DFT results

1. orthorhombic Y2Co3RuP4 in No. 21: PBEsol energy of mixing ΔE_mix (reference states: YCo2P2 and YRu2P2, both in space group I4/mmm) 22.59 meV atom⁻¹, Voigt-Reuss-Hill Poisson ratio ν_VRH 0.240, aggregate compressional wave velocity V_P 6.708 km s⁻¹, polycrystalline transverse sound velocity 3.925 km s⁻¹, Debye temperature from elastic constants 540.2 K